Simulation summary

We ran optB88-vdW//rev-vdW-DF2 on the reaction C2* → 2 C* on Mo(110) (remark: the same calculation in rev-vdW-DF2 missed its lab check) and found that its transition-state energy relative to the adsorbed reactant is 1.78 eV.
When polar orthorhombic (Pca21) ZrO₂ with Sc on 3.12% of the cation sites and Nb on 3.12% of the cation sites (no applied stress, Zr₃₀ScNbO₆₄ quasirandom supercell (one configuration), homogeneous reversal via polar-spacer layer interchange) is calculated with LDA (remark: not checked against measurements), the reaction energy of polarization switching, E_final − E_initial, without dopant rearrangement is -0.2 meV per formula unit and the P_sp (half the switching charge along c) is 56.6 μC/cm2.
When an arsenic substitutional on barium (As_Ba) in tetragonal perovskite barium titanate is calculated with DD-RSH-CAM (remark: the perfect host is probably unstable at 0 K), the transition level ε(2+/1+) measured from the VBM is 1.28 eV and the transition level ε(2+/1+) measured down from the CBM is 3.07 eV.
When a surface Hf atom (bonded to 6 O, and to N of the adsorbate; 1.8 Å below the adsorbate-free surface's top heavy atom) beside the adsorbed product of the step O-Hf(NEtMe)3* → O-HfH(NEtMe)2* + MeN=CHMe (earlier: Hf(NEtMe)4 binds at O-H and loses NEtMe as HNEtMe) on hydroxylated monoclinic HfO₂(1̄11) surface (2.3 terminal OH/nm², 2.3 bridging OH/nm²) (surface coverage 0.76 nm⁻²) is calculated with r2SCAN+rVV10 (remark: the product may have lower forms), the shortest Hf–O bond length is 2.09 Å, the distance from Hf to its farthest bonded O neighbor is 2.28 Å and the distance from surface Hf to the bonded N atom of the adsorbate is 2.39 Å.
We ran r2SCAN+rVV10 on the reaction Mo(CO)5* + H2 → Mo(CO)5(H2) (which leaves the surface) on amorphous MoO3 with 4.1 OH per nm² (a model of molybdenum's native oxide), carrying the product of Mo(CO)6 → Mo(CO)5* + CO (1.46 nm² of surface per supercell) (remark: not checked against measurements; one patch of a glass that a learned potential made; the precursor's own reaction is doubtful) and found that its ΔE_rxn (separated reactants → separated products) is 0.77 eV.
We ran LAK ΔSCF on r2SCAN geometries on a Zn atom (with a share of the trapped electrons; neighbours O at 1.99, 2.02, 2.04 and 2.19 Å; nearest metal In at 2.73 Å; 2.15 Å from the defect) at an O vacancy (charge 0; the missing O was bonded to 2 In, 1 Ga and 1 Zn; nearest metals In at 2.1 Å, Zn at 2.2 Å, In at 2.3 Å, Ga at 2.4 Å and Zn at 3.3 Å) in amorphous InGaZnO₄ (remark: not checked against measurements; a learned potential made the glass) and found that its Zn 2p core-level binding energy shift relative to the Zn average in the defect-free film is -0.32 eV.
When a vacuum-separated Hf₀.₅Zr₀.₅O₂ (011) slab containing 7 cation planes and constructed from the non-centrosymmetric orthorhombic structure (space group Pca2_1) (polar axis along c, alternating Hf and Zr planes, clean surfaces) is calculated with r2SCAN+rVV10 (remark: not checked against measurements; it may have no barrier to the lower form; only metastable), the avg. bond length (cation layer no. 7 from the +P surface) is 2.083 Å.
When the displacement of H₂O from neutral [MoCl₄(H₂O)₂] by Cl⁻ in water to give the [MoCl₅(H₂O)]⁻ anion is calculated with LC-ωPBE-D3(BJ)/SMD//B3LYP-D4 with no outer waters (remark: the same calculation in ωB97M-V/SMD missed its lab check; the method's mean absolute error on like measurements is 8.8 log units), the decadic logarithm of the complexation constant at 25 °C is 8.1.